We ran r2SCAN+rVV10 on a single H adatom on the uncovered anatase TiO2(101) surface and found that its shortest adatom–O bond length at the saddle point of the hop with the lowest activation energy is 1.26 Å, its elevation above the unadsorbed surface's outermost atom at the activated state of the easiest hop is 0.00 Å, its q_Bader at the saddle point of the easiest hop is 0.62 e and its absolute value of the Hirshfeld-projected spin moment on the adatom, easiest-hop TS is 0.00 μB.